Within WC, CoFeSi (space group P6₃/mmc) (on the lattice of FeCoGa) is found to have a near-Fermi-level density of states (DOS, window half-width ≈ 0.2 eV) of 1.097 states/eV per atom, a spin polarisation near the Fermi level of -46.61 % and a largest on-site spin moment of 2.050 μ_B.
Mo₂NiSi₂ (space group C2/m) (-1% uniaxial strain along [001]) was studied in DFT (r2SCAN), where its near-Fermi-level density of states (DOS, window half-width ≈ 0.2 eV) equals 0.456 states/eV per atom, its strain energy equals 0.978 meV atom⁻¹ and its axial stress under uniaxial loading (tensile positive) equals -2.118 GPa.
Within rSCAN, NiMo₂ (space group I4/mcm) is found to have a near-Fermi-level density of states (DOS, window half-width ≈ 0.2 eV) of 1.002 states/eV per atom.
Within DFT (PBEsol), Ga₈AuAg (space group C222) (remark: doubtful) is found to have a near-Fermi-level density of states (DOS, window half-width ≈ 0.2 eV) of 0.382 states/eV per atom.
Pt₂Si₃ (space group P6₃/mmc) (-0.5% uniaxial strain along [11-20]) was studied in DFT (PBEsol), where its near-Fermi-level density of states (DOS, window half-width ≈ 0.2 eV) equals 0.289 states/eV per atom, its strain energy equals 0.085 meV atom⁻¹ and its axial stress under uniaxial loading (tensile positive) equals -0.390 GPa.
Within DFT (LDA), D022 NbPd3 (space group I4/mmm) (-1.2% biaxial strain in the (001) plane) is found to have a near-Fermi-level density of states (DOS, window half-width ≈ 0.2 eV) of 0.453 states/eV per atom, a mean carrier speed at the Fermi energy of 4.705 10⁵ m/s, a strain energy of 4.877 meV atom⁻¹ and an average in-plane stress (tensile positive) of -4.348 GPa.
NiAs-type SnPt (space group P6₃/mmc) was studied in MS0, where its near-Fermi-level density of states (DOS, window half-width ≈ 0.2 eV) equals 0.336 states/eV per atom and its mean carrier speed at the Fermi energy equals 10.47 10⁵ m/s.
Within TPSS, Hf2TiRu (space group P4/mmm) (+1.5% biaxial strain in the (001) plane) is found to have a near-Fermi-level density of states (DOS, window half-width ≈ 0.2 eV) of 1.360 states/eV per atom, a mean carrier speed at the Fermi energy of 2.881 10⁵ m/s and an average in-plane stress (tensile positive) of 3.339 GPa.
Within r²SCAN-L, Mg4PtCu3 (space group P4/mmm) is found to have a near-Fermi-level density of states (DOS, window half-width ≈ 0.2 eV) of 0.307 states/eV per atom.
cubic perovskite NiSrO₃ was studied in AM05+U, where its near-Fermi-level density of states (DOS, window half-width ≈ 0.2 eV) equals 0.488 states/eV per atom.
RuMnBr₆ (space group C2/m) (-1.6% biaxial strain in the (010) plane) was studied in r²SCAN+rVV10, where its near-Fermi-level density of states (DOS, window half-width ≈ 0.2 eV) equals 0.372 states/eV per atom, its spin polarisation near the Fermi level equals -14.44 %, its largest on-site spin moment equals 4.373 μ_B, its strain energy equals 3.239 meV atom⁻¹ and its average in-plane stress (tensile positive) equals -1.127 GPa.
Co₈RhPt (space group P4/m) (+3% biaxial strain in the (001) plane, other dimensions held) was studied in DFT (r2SCAN), where its near-Fermi-level density of states (DOS, window half-width ≈ 0.2 eV) equals 0.826 states/eV per atom, its spin polarisation near the Fermi level equals -66.44 %, its largest on-site spin moment equals 2.040 μ_B and its average in-plane stress (tensile positive) equals 10.76 GPa.
Within LAK, AlZr₃C (space group Pm3̄m) (-1% biaxial strain in the (001) plane) is found to have a near-Fermi-level density of states (DOS, window half-width ≈ 0.2 eV) of 0.404 states/eV per atom.
Within rMS-RPBEl, UPt2Al3 (space group P6/mmm) (remark: not the ground state) is found to have a near-Fermi-level density of states (DOS, window half-width ≈ 0.2 eV) of 0.924 states/eV per atom, a spin polarisation near the Fermi level of 51.93 % and a largest on-site spin moment of 1.988 μ_B.
Hf₃S₂Se₂Te₂ (space group P3m1) was studied in r²SCAN+D3(BJ), where its near-Fermi-level density of states (DOS, window half-width ≈ 0.2 eV) equals 0.160 states/eV per atom.
Within hybrid DFT (HSE06), Al₄NiCoRu₂ (space group P4mm) is found to have a near-Fermi-level density of states (DOS, window half-width ≈ 0.2 eV) of 0.268 states/eV per atom.
Co₂CrGe (space group P4/mmm) (+1.6% biaxial strain in the (110) plane) was studied in DFT (PBEsol), where its near-Fermi-level density of states (DOS, window half-width ≈ 0.2 eV) equals 0.531 states/eV per atom, its mean carrier speed at the Fermi energy equals 2.250 10⁵ m/s, its spin polarisation near the Fermi level equals 85.02 %, its largest on-site spin moment equals 1.962 μ_B, its strain energy equals 4.581 meV atom⁻¹ and its average in-plane stress (tensile positive) equals 4.137 GPa.
Mg₂CdTi (space group P4/mmm) was studied in HSE12+SOC, where its near-Fermi-level density of states (DOS, window half-width ≈ 0.2 eV) equals 0.463 states/eV per atom and its mean carrier speed at the Fermi energy equals 5.624 10⁵ m/s.
CoPt2Cu2 (space group P-3m1) (+2.4% uniaxial strain along [0001], other dimensions held) was studied in DFT (r2SCAN), where its near-Fermi-level density of states (DOS, window half-width ≈ 0.2 eV) equals 0.672 states/eV per atom, its spin polarisation near the Fermi level equals -48.84 %, its largest on-site spin moment equals 2.093 μ_B, its strain energy equals 7.103 meV atom⁻¹ and its axial stress under uniaxial loading (tensile positive) equals 7.204 GPa.
Within r²SCAN+rVV10, α-MoCl4 (space group C2/m) (on the lattice of NbCl4) is found to have a near-Fermi-level density of states (DOS, window half-width ≈ 0.2 eV) of 0.394 states/eV per atom, a spin polarisation near the Fermi level of 99.98 % and a largest on-site spin moment of 0.834 μ_B.
CuCr₃Ta₂ (space group R3̄m) was studied in DFT (r2SCAN), where its near-Fermi-level density of states (DOS, window half-width ≈ 0.2 eV) equals 0.920 states/eV per atom.
A15 SnV₃ (-1.5% biaxial strain in the (111) plane, other dimensions held) was studied in hybrid DFT (HSE06), where its near-Fermi-level density of states (DOS, window half-width ≈ 0.2 eV) equals 0.811 states/eV per atom, its strain energy equals 7.826 meV atom⁻¹ and its average in-plane stress (tensile positive) equals -5.916 GPa.
GaCo₂Zr Heusler alloy (+1% biaxial strain in the (001) plane) was studied in DFT (LDA), where its near-Fermi-level density of states (DOS, window half-width ≈ 0.2 eV) equals 0.738 states/eV per atom, its mean carrier speed at the Fermi energy equals 2.546 10⁵ m/s, its spin polarisation near the Fermi level equals 20.08 %, its largest on-site spin moment equals 0.378 μ_B, its magnetocrystalline anisotropy K per atom (K > 0 for an easy axis) equals -0.011 meV atom⁻¹ and its uniaxial magnetocrystalline anisotropy constant Ku (positive for easy axis) equals -0.140 MJ/m³.
LaNiCuSi2 (space group P4/nmm) (+1.5% biaxial strain in the (001) plane, other dimensions held) was studied in MS-PBEl, where its near-Fermi-level density of states (DOS, window half-width ≈ 0.2 eV) equals 0.390 states/eV per atom.
Within DFT (PBEsol), Cu₂AgCo₃ (space group P3m1) is found to have a near-Fermi-level density of states (DOS, window half-width ≈ 0.2 eV) of 0.739 states/eV per atom, a spin polarisation near the Fermi level of -56.54 % and a largest on-site spin moment of 1.639 μ_B.
PtV (space group P4/nmm) (on the lattice of VNi) was studied in AM05, where its near-Fermi-level density of states (DOS, window half-width ≈ 0.2 eV) equals 0.720 states/eV per atom and its mean carrier speed at the Fermi energy equals 3.608 10⁵ m/s.
Within HSE03, W₂Zr₃ (space group I4/mmm) (-0.8% uniaxial strain along [001]) is found to have a near-Fermi-level density of states (DOS, window half-width ≈ 0.2 eV) of 1.080 states/eV per atom, a strain energy of 0.512 meV atom⁻¹ and an axial stress under uniaxial loading (tensile positive) of -0.701 GPa.
Within DFT (r2SCAN), VRh (space group P4/mmm) (-1% uniaxial strain along [100]) is found to have a near-Fermi-level density of states (DOS, window half-width ≈ 0.2 eV) of 1.029 states/eV per atom, a mean carrier speed at the Fermi energy of 4.628 10⁵ m/s, a strain energy of 1.475 meV atom⁻¹ and an axial stress under uniaxial loading (tensile positive) of -3.357 GPa.
Within DFT (LDA), TaHf₂VSi₄ (space group Pmmm) is found to have a near-Fermi-level density of states (DOS, window half-width ≈ 0.2 eV) of 0.542 states/eV per atom.
Within HSEsol, PtBaGe₂ (space group R3̄m) is found to have a near-Fermi-level density of states (DOS, window half-width ≈ 0.2 eV) of 0.282 states/eV per atom and a mean carrier speed at the Fermi energy of 7.926 10⁵ m/s.
Within DFT (r2SCAN), Zr2CoNi3Ge3 (space group Amm2) (-1% biaxial strain in the (001) plane) is found to have a near-Fermi-level density of states (DOS, window half-width ≈ 0.2 eV) of 0.595 states/eV per atom, a strain energy of 3.092 meV atom⁻¹ and an average in-plane stress (tensile positive) of -3.619 GPa.
Ni₄Pt₂FeMn (space group Pmm2) (-0.8% biaxial strain in the (001) plane) was studied in DFT (r2SCAN), where its near-Fermi-level density of states (DOS, window half-width ≈ 0.2 eV) equals 0.480 states/eV per atom, its spin polarisation near the Fermi level equals -40.04 % and its largest on-site spin moment equals 3.709 μ_B.